Simulation summary

- ScRhAu2 [P4/mmm], Hf substituting for Sc, 1 in 8: DFT-r2SCAN electronic DOS in a window of about ±0.4 eV centered on the Fermi energy 0.215 states/eV per atom
- ordered CdS<sub>0.6</sub>Se<sub>0.4</sub> [Immm], (100) surface, 3.9 Å thin film: DFT (LDA) electron affinity (EA) 4.25 eV
- Ni2AuSn2 [P3m1]: DFT-PBEsol (remark: without LO-TO splitting) highest-frequency Γ mode without LO–TO splitting 241 cm-1
- mitrofanovite Pt3Te4 [R-3m]: HSE12s electronic DOS in a window of about ±0.4 eV centered on the Fermi energy 0.267 states/eV per atom
- HfPtAl [P-62m]: DFT-r2SCAN electronic DOS in a window of about ±0.2 eV centered on the Fermi energy 0.360 states/eV per atom
- PtNi<sub>3</sub>Cu<sub>2</sub>Al<sub>4</sub> [P3m1], Ga incorporated on the Al sublattice (next to 3 Al, 2 Ni and 3 Pt), on 1 of 16 sublattice sites: DFT-HSE06 electronic DOS in a window of about ±0.4 eV centered on the Fermi energy 0.357 states/eV per atom
- Ir2Pd3 [R-3m], (10-11) surface, 9.4 Å film: DFT-PBEsol workfunction 5.16 eV
- HfRhGe [P-62m], (10-10) surface, 17.0 Å thin film: DFT-r2SCAN workfunction 3.97 eV
- Be<sub>2</sub>CdZn<sub>2</sub>Se<sub>5</sub> [R3m], neutral vacant Se site (next to 1 Be and 3 Zn), periodic cell with 40 atoms: DFT-r2SCAN average outward relaxation of the first-neighbor shell around the defect -0.247 angstrom, maximum host-atom displacement Δr<sub>max</sub> 0.456 angstrom
- YWN<sub>3</sub> [Pmc2<sub>1</sub>], (010) surface, 17.7 Å thin film: DFT-PBEsol electron affinity (EA) 3.66 eV
- Zr<sub>2</sub>PtNiGe<sub>4</sub> [Pm], Ga incorporated on the Ge sublattice (next to 2 Ni and 1 Pt), on 1 of 16 sublattice sites: DFT-HSE06 electronic DOS in a window of about ±0.4 eV centered on the Fermi energy 0.289 states/eV per atom
- B2 CoFe: MS-PBEl electronic DOS in a window of about ±0.4 eV centered on the Fermi energy 0.547 states/eV per atom, spin polarization ratio near the Fermi energy -45.72 %, highest spin moment of any atom 2.927 Bohr magnetons; vs experiment: ordered moment 2.9 μB (for Fe)
- CaNi<sub>2</sub>In<sub>2</sub> [C2/m], (010) surface, 6.0 Å thin film: DFT-HSE06 calculated VBM–CBM gap 0.00 eV
- In<sub>6</sub>NPSb<sub>4</sub> [Pmm2]: AM05 electronic DOS in a window of about ±0.4 eV centered on the Fermi energy 0.121 states/eV per atom
- RuCo2Ni2Al5 [Amm2], (010) surface, 4.0 Å film: vdW-DF2 (remark: doubtful: it includes the strain energy of another functional's geometry) surface energy γ 1.53 J m-2
- pentatitanium trisilicide (Ti<sub>5</sub>Si<sub>3</sub>) [P6<sub>3</sub>/mcm], Cr incorporated on the Ti sublattice (15-fold site), on 1 of 20 sublattice sites: DFT-PBEsol ΔE<sub>sub</sub> 1.51 eV
- Rh<sub>8</sub>Al [I4/mmm]: DFT-HSE06 calculated VBM–CBM gap 0.00 eV
- Pt3Pd2Cu [P-3m1], (10-10) surface, 9.4 Å film: SCAN+rVV10 workfunction 5.34 eV
- La<sub>3</sub>MnGa<sub>3</sub>Ge<sub>2</sub> [P-62m], (10-10) surface, 18.7 Å thin film: DFT-PBEsol (remark: not the ground state) workfunction 2.82 eV
- Hf<sub>4</sub>AuZnC<sub>2</sub> [P-6m2], B incorporated on the C sublattice, on 1 of 8 sublattice sites: DFT-HSE06 ΔE<sub>sub</sub> 1.20 eV
- MgLa2Y [C2/m]: r2SCAN+SOC electronic DOS in a window of about ±0.2 eV centered on the Fermi energy 1.182 states/eV per atom
- rutile vanadium dioxide, (001) surface, 7.0 Å thin film: DFT-PBEsol calculated VBM–CBM gap 0.00 eV; vs experiment: bulk VO2 (monoclinic, P21/c): band gap 0.7 eV (low-temperature semiconducting phase)
- potassium tantalate (KTaO<sub>3</sub>) [Pm-3m]: GLLB-SC calculated largest E<sub>g</sub> near the Fermi energy 4.459 eV, calculated electronic gap between occupied and empty levels 4.459 eV; vs experiment: band gap 3.4 eV
- BaSr<sub>2</sub>CaSb<sub>2</sub>O [I4mm]: DFT-HSE06 calculated E<sub>g</sub> (direct) 1.540 eV
- K<sub>2</sub>Hf<sub>2</sub>Br<sub>5</sub>Cl [Amm2]: DFT-PBEsol electronic DOS in a window of about ±0.4 eV centered on the Fermi energy 0.368 states/eV per atom
- SrI2 [Pbca], (010) surface, 15.2 Å film: DFT-r2SCAN calculated E<sub>g</sub> (direct) 4.244 eV
- Ni<sub>5</sub>Ge [C2/m], (100) surface, 14.7 Å thin film: HISS calculated VBM–CBM gap 0.00 eV
- Y<sub>4</sub>InSnC<sub>2</sub> [P-6m2], Pb incorporated on the In sublattice, on 1 of 4 sublattice sites: DFT-HSE06 electronic DOS in a window of about ±0.4 eV centered on the Fermi energy 0.268 states/eV per atom
- orthorhombic Rh2ZnB (1 1 0) [#63], 5.6 Å film: DFT-HSE06 calculated VBM–CBM gap 0.00 eV
- In3Sn [Pm-3m], (111) surface, 5.4 Å film: DFT-r2SCAN surface energy γ 0.34 J m-2
- Ni<sub>2</sub>Cu<sub>2</sub>Al<sub>3</sub> [R3m], (11-20) surface, 6.7 Å thin film: AM05 electronic DOS in a window of about ±0.2 eV centered on the Fermi energy 0.683 states/eV per atom
- Ba<sub>4</sub>Ti<sub>3</sub>O<sub>10</sub> [Fmm2], vanadium incorporated on the Ti sublattice (site 1 of 2), on 1 of 6 sublattice sites: r2SCAN+D3(BJ)-ATM net magnetic moment of the simulation cell (spin only) 1 Bohr magnetons, highest spin moment of any atom 0.822 Bohr magnetons